DFT results

crystal & space group & case & theory & partial charge on iodine from Bader analysis [e] & V_Bader(I) [Å³] \\
\hline
cubic tungsten & Pm-3n & I at a vacancy trap site, lowest in energy of the symmetry-distinct W sites, I–W coordination number 14 & r²SCAN & -0.51 & 19.6 \\